r2SCAN+rVV10 predicts that a Pca2_1 HfO2 (011) slab in vacuum (8 cation layers) (polar direction c, strained -1.5% along both in-plane directions, no surface passivation, sides designated by the polarization of the bulk-truncated slab) (remark: not checked against measurements; the film left that phase as it relaxed, and what it became depends on the search) has a mean QTAIM charge of the cations in cation plane 7 from the surface at the positive end of the polarization of 2.63 e and a mean QTAIM charge of the cations in cation plane 8 from the surface at the positive end of the polarization of 2.60 e.